First-principles data

## (111) surface of BaF2, ligand transfer F* + BCl3 → Cl* + BFCl2, which hands Cl to a top Ba atom (originally bonded to 7 F), 1.48 nm² cell
r2SCAN+rVV10 results
remark: this method missed its lab check on barriers; a lower path may exist; the saddle may be that of another motion
E_a from the adsorbed state: 0.50 eV
transition-state energy relative to the separated reactants: -1.21 eV
barrier for the reverse step, starting from an intermediate: 0.13 eV

## gas-phase dissociative electron attachment e⁻ + IrCp(NCMe) → Ir(NCMe) + Cp⁻, NCMe: acetonitrile
r2SCAN-D4//ωB97X-D3(BJ) results
remark: not checked against measurements
thermochemical threshold at 0 K: 3.02 eV

## clean Ru(0001), band of the symmetric C-H stretch of CH3 bonded to Al and Ru (one mode per cell) at the reacting site after the step AlMe3 → AlMe2* + Me*, 1.0 nm² cell
r2SCAN+rVV10 results
remark: the product may have lower forms
mean bond length ⟨r⟩ of the stretching bonds: 1.100 Å
longitudinal Cartesian force constant between the bonded atoms: 28.3 eV/Å²

## interface-adjacent As vacancy in the Al2O3/In0.5Ga0.5As(001) heterostructure with a cation-terminated In0.5Ga0.5As surface, 2.0 Å into the In0.5Ga0.5As from interface 1, the upper cation-terminated (001) face of In0.5Ga0.5As against Al2O3
HSE06 results
remark: one site in one model; one charge is only metastable; includes a wider rearrangement of the stack; this method missed its lab check
trap energy E_T − E_V for the -1/-3 transition, with respect to the In0.5Ga0.5As valence band: 1.60 eV
trap energy E_T − E_V for the -2/-3 transition, with respect to the In0.5Ga0.5As valence band: 1.27 eV

## interstitially dissolved H in the subsurface region of CoSi2(110) terminated by Co and Si, the most weakly bound atom of an adsorbed layer of 9.9 H atoms/nm² (8 per cell), with the others left on the surface, most stable site 2.15 to 4.3 Å deep
rev-vdW-DF2 results
lowest of the three vibrational frequencies of H (host atoms fixed): 616 cm^-1
H vibrational frequency (second highest of three modes, frozen lattice): 640 cm^-1
H vib. freq. (fixed host, max. of 3 modes): 2019 cm^-1

## α-quartz SiO2 [P3221], Zr on Si's site next to interstitial O, charge -1, spin 1/2, about C1 symmetry, nucleus: Si with 5 O at 1.66 to 1.79 Å, 1.79 Å from the atom with the most spin
HSE06 results
atomic spin population (Voronoi partitioning): -0.013 electrons
s-orbital spin population in the atom's PAW sphere: -0.005 electrons
local p-channel spin population (PAW-sphere projection): -0.007 electrons
integrated d spin density inside the atomic PAW sphere: -0.001 electrons

## CH3OH* → CH3* + OH* on Mo(110) precovered with 10.7 O atoms/nm², 1.12 nm² cell
harmonic transition-state theory on r2SCAN+rVV10//rev-vdW-DF2 results
remark: the same calculation in rev-vdW-DF2 missed its lab check on clean surfaces' barriers; the layer has a lower arrangement that the search missed
decadic logarithm of the forward rate coefficient in s⁻¹ at 200 °C: 0.5
decadic logarithm of the forward rate coefficient in s⁻¹ at 300 °C: 2.8
decadic logarithm of the forward rate coefficient in s⁻¹ at 400 °C: 4.5
log₁₀(k_−1/s⁻¹), reverse step, per site with θ = 1 for each reacting adsorbate, T = 300 °C: -10.6
log10 of the reactive sticking coefficient at 300 °C, neglecting site blocking by the layer: -3.7

## 4H-SiC, As-for-Si substitution paired with a F interstitial, 4H polytype, charge 0, on the Si site with 4 C at 1.88 to 1.89 Å, atom: As with 4 C at 1.93 to 1.95 Å, part of the defect
r2SCAN ΔSCF results
remark: such values missed their lab check
As 3d BE shift referenced to the arsenic-on-silicon defect with charge +1: -0.43 eV
As 3d initial-state CLS vs. As_Si (q = +1): -0.40 eV
final-state screening term in ΔE_B(As 3d) relative to As_Si(q = +1): -0.03 eV

## V2AlC [P63/mmc], N interstitial, under 1 bar of N2, if no compound forms
PBEsol on rescaled r2SCAN geometries results
remark: not checked against measurements; beyond the dilute limit, so only a formal value
log10 of the nitrogen solubility (atoms per host atom) at 100 °C: 5.7
log10 of the nitrogen solubility (atoms per host atom) at 400 °C: 0.8
log10 of the nitrogen solubility (atoms per host atom) at 800 °C: -1.4

## sinoite (Si2N2O), B-for-Si substitution paired with an O-on-N antisite, charge -1, spin 1/2, about C1 symmetry, nucleus: O with 2 Si at 1.60 to 1.64 Å, 2.92 Å from the atom with the most spin
HSE06 results
remark: this charge is never the stable one
smallest-magnitude principal value of the ¹⁷O hyperfine tensor: -43.3 MHz
¹⁷O principal hyperfine coupling constant (middle by magnitude): -43.4 MHz
¹⁷O A-tensor eigenvalue of largest magnitude: -68.0 MHz
core correction A_1c to the ¹⁷O Fermi-contact hyperfine coupling: 5.80 MHz

## one F atom replacing one O atom in amorphous In-Ga-Zn oxide (In:Ga:Zn atomic ratio 3:2:1), at an O site originally bonded to Ga at 1.98 Å, Ga at 2.11 Å, In at 2.12 Å, In at 2.19 Å
r2SCAN results
remark: a learned potential made the glass; not checked against measurements; one site in one model
Fermi level, counted upwards from the conduction band minimum, at which the ion takes two electrons and parts into a neutral O vacancy and a distant ion (charge +1): 0.77 eV

## wurtzite GaN, Mn-for-Ga substitution paired with a Be interstitial, charge +2, spin 2, about Cs symmetry, nucleus: Mn with 4 N at 1.93 to 2.21 Å, part of the defect and with the most spin
r2SCAN on HSE06 geometries results
remark: transition-metal guests' couplings missed their lab check; the orbital term is left out, and may be large
⁵⁵Mn isotropic hyperfine coupling constant: -54.5 MHz
axial hyperfine constant b(⁵⁵Mn) (A∥ = A_iso + 2b): -20.5 MHz

## initial complex of MoCl5 with In(CH3)3 on the gas-phase ligand-exchange pathway to Mo(CH3)Cl4 + In(CH3)2Cl, doublet
r2SCAN-D4//ωB97X-D3(BJ) results
remark: not checked against measurements
relative enthalpy at 298 K (vs. separated reactants): -34.2 kJ mol⁻¹

## a-InGaO (In:Ga = 1:5), O atom (bonded to 1 In and 2 Ga; 3.66 Å from the defect) at interstitial H (charge -1; as a hydroxyl; nearest metals Ga at 2.2 Å, Ga at 2.4 Å, In at 2.7 Å, In at 3.0 Å and Ga at 3.2 Å)
r2SCAN results
remark: not checked against measurements; a learned potential made the glass; metals trap two of the electrons, and in HSE06 such forms are almost never as stable as charge +1; includes a lasting rearrangement of the glass; without the cell's charged background, about 0.2 eV higher per unit of positive charge; with the core hole its sign may differ
ΔE_B(O 1s, initial state) with respect to the pristine-film O average: -0.37 eV
initial-state chemical shift of the O 1s XPS binding energy from the same atom's defect-free value: -0.15 eV

## ZrSi [Cmcm], Si interstitial
r2SCAN results
remark: not checked against measurements; a lower path may exist
ΔV_m (b axis): 10.9 Å^3
Vineyard prefactor for migration along b: 29 THz
modulus of the imaginary phonon frequency at the saddle-point configuration, jump along [010]: 3.1 THz

## m-HfO2, La-for-Hf substitution paired with a Cu interstitial, net spin 0 μB at charge +2 and 1 μB at charge +1, in a metastable form at charge +1
HSE06 results
remark: such values missed their lab check
structural relaxation energy of the q = +2 state from the atomic positions of the q = +1 state: 1.02 eV
Huang–Rhys factor in charge state +2, starting from the geometry of charge state +1: 21
effective harmonic phonon energy of the q = +2 potential energy curve in the +2/+1 configuration coordinate diagram: 40 meV
structural relaxation energy of the q = +1 state from the atomic positions of the q = +2 state: 1.12 eV
Huang–Rhys factor in charge state +1, starting from the geometry of charge state +2: 25
effective harmonic phonon energy of the q = +1 potential energy curve in the +2/+1 configuration coordinate diagram: 39 meV

## pre-reaction complex of the gas-phase protolysis RuOF4 + HCOOH → RuO(HCOO)F3 + HF, singlet
r2SCAN-D4//ωB97X-D3(BJ) results
remark: not checked against measurements
relative enthalpy at 298 K (vs. separated reactants): -73.1 kJ mol⁻¹

## gaseous CoCp(CO)(OH2), name: aqua(carbonyl)(cyclopentadienyl)cobalt
binary-encounter-Bethe (BEB) theory on Hartree-Fock orbitals with an ωB97M-V threshold results
remark: not checked against measurements; its ionization threshold is unsure; a ground state's spin is unsure
peak total electron-impact ionisation cross-section: 18.6 Å²
position of the maximum in the electron ionisation cross-section: 83 eV

## alpha-Al2O3 [R-3c], Nb-for-Al substitution, charge -1, spin 3/2, about C3 symmetry, nucleus: Al with 6 O at 1.81 to 1.98 Å, 3.55 Å from the atom with the most spin, mean of 3 alike
PBEsol on HSE06 geometries results
remark: the isotropic part lacks core polarization
²⁷Al isotropic hyperfine coupling constant: 8.75 MHz
²⁷Al dipolar hyperfine coupling b (A_∥ = a_iso + 2b): 0.57 MHz

## β-Si3N4(0001) with 6.0 F and 6.0 NH per nm², ligand transfer F* + SiCl(CH3)3 → Cl* + SiF(CH3)3, which hands Cl to a top Si atom (originally bonded to 3 N and 1 F), 1.50 nm² cell
ωB97M-V//r2SCAN+rVV10 with a CCSD(T) cluster correction results
remark: r2SCAN+rVV10 missed its lab check on barriers
E_a from the adsorbed state: 2.55 eV
transition-state energy relative to the separated reactants: 2.06 eV
reverse activation energy from the adsorbed products: 2.43 eV
max_(i<j) (E_j − E_i) along the reaction path, including desorption: 2.55 eV

## hafnon (HfSiO4), Al-for-Si substitution paired with a La-for-Hf substitution, charge -1, spin 1/2, about C1 symmetry
DD-PBE0 on HSE06 geometries results
spin population summed over all Al atoms: -0.01 electrons
spin population summed over all Hf atoms: -0.02 electrons
spin population summed over all La atoms: 0.01 electrons
spin population summed over all O atoms: 1.02 electrons
spin population summed over all Si atoms: 0.00 electrons

## Br/Cu(111) at a coverage of 13.7 atoms/nm², recoil ejection of CuBr from the surface, kick along the outward normal to the group CuBr as a whole with ligands that it shared with its neighbours, which has 3 Cu-Br and 1 Br-Cu bonds to the surface and whose Cu lies 1.39 Å below the highest atom, 0.66 nm² cell at 0 K
PBEsol on r2SCAN geometries results
remark: the same calculation in r2SCAN missed its lab check on differences between elements' cohesive energies; may be of another electronic state than r2SCAN's
frozen-geometry removal energy E_rem of neutral CuBr: 3.90 eV

## bare Al(111), ordered monolayer of the alkyne C20H38 (R-C≡CH → RCC* + ½ H2, R = octadecyl), 4.84 molecules per nm², 1 per cell
BEEF-vdW on rev-vdW-DF2 geometries results
remark: this kind of calculation missed its lab check; such changes were mostly too negative; a thicker slab binds a little more weakly
work function shift relative to the uncoated surface: -1.39 eV

## wurtzite AlN [P63mc], O on N's site next to S on N's site, charge 0, C1 symmetry
r2SCAN results
mean O–Al distance (defect O to 2 Al neighbours): 1.774 Å
net integrated spin magnetization: 0 μB